Computed values

Calculations on the reaction Al(CH3CH(CH2)CH3)3I* → Al(CH3CH(CH2)CH3)2I* + CH3CH(CH2)CH3* on Al/Cu-terminated θ-CuAl2(101) with rev-vdW-DF2 (remark: this method puts whole depositions too far uphill) yield a ΔE of reaction with adsorbates at infinite separation of -0.56 eV.
Calculations on the etch step F2(g) → F (on a further Ge) + F (on the site's own Ge), with none of the surface's bonds parted, though Si-Ge is stretched to 2.9 Å (the first reaction of F2 near the Ge-Si dimer bond of (*Ge)2(*SiF)GeF) on F-terminated Si₀.₅Ge₀.₅(100)-(2×1) surface with one F per dimer atom (1.22 nm² cell) with RPBE//r2SCAN+rVV10 (remark: not checked against measurements; a structure isn't fully relaxed; its electronic state is in doubt; one random arrangement of the alloy) yield a reaction energy ΔE_r from the isolated reactants to the product of -3.65 eV.
Calculations on the loss of one H atom from adsorbed AlH₃F to the Al/Ru-terminated RuAl(110) surface, leaving AlH₂F* and H* with RPBE//rev-vdW-DF2 (remark: this method puts whole depositions too far uphill) yield a ΔE of reaction with adsorbates at infinite separation of -1.07 eV.